compound, space group, system, method, remark, ΔEf relative to the most stable In site (Ni-rich limit set by E_f = 0 for a native defect) [eV], ΔEf relative to the most stable In site (Al-rich limit set by E_f = 0 for a native defect) [eV], relative formation energy of In (most stable site = 0) at chemical potentials midway between the two limits [eV]
nickel monoaluminide, Pm3̄m, In-for-Ni substitution, DFT (r2SCAN), not checked against measurements, 2.83, 0.78, 1.81